Simulation summary

La<sub>2</sub>TiTe (R-3m) by DFT-LDA (remark: not the ground state; doubtful: it includes the strain energy of another functional's geometry) → formation enthalpy -0.25 eV per atom
TiCoIrAl (Pmmm), same cell size and shape as TiCoNiAl by GGA-PBEsol → DOS near E<sub>F</sub> (about ±0.2 eV) 0.621 states/eV per atom, average Fermi velocity 3.144 10⁵ m/s, spin polarisation near the Fermi level 2.71 %, maximum spin magnetic moment on a single atom 0.617 μ_B, directionally averaged bare plasma frequency 4.064 eV, product of resistivity and electron mean free path, averaged over directions 12.34 10⁻¹⁶ Ω m²
ZnCdAt<sub>4</sub> (P222<sub>1</sub>), [010]–[001] shear strain: +3.6% by HSEsol → computed E<sub>g</sub> 2.56 eV
SrAs<sub>2</sub>Se<sub>3</sub>S (P1) by GGA-PBEsol → bulk modulus B 21 GPa
Zr<sub>2</sub>VC (P-6m2) by SevenNet-0 (machine-learned potential) (remark: without LO-TO splitting) → highest Γ-point phonon frequency 537 cm-1
FePt<sub>2</sub>Ni (P4/mmm), biaxial ε<sub>∥</sub> = +0.5%, (001) plane by HSE03 → DOS near E<sub>F</sub> (about ±0.2 eV) 0.313 states/eV per atom, spin polarisation near the Fermi level -47.36 %, maximum spin magnetic moment on a single atom 3.747 μ_B, elastic strain energy 0.665 meV atom⁻¹, average in-plane stress (σ<sub>xx</sub> + σ<sub>yy</sub>)/2 (tensile > 0) 1.508 GPa
Sn3Pb3Si2 (P3m1), +1% biaxial strain in the (0001) plane by PET-OMat-S (machine-learned potential) (remark: without LO-TO splitting) → highest Γ-point phonon frequency 386 cm-1
CsVS<sub>2</sub> (C2/c) by DFT-LDA (remark: doubtful: it includes the strain energy of another functional's geometry) → formation enthalpy -1.26 eV per atom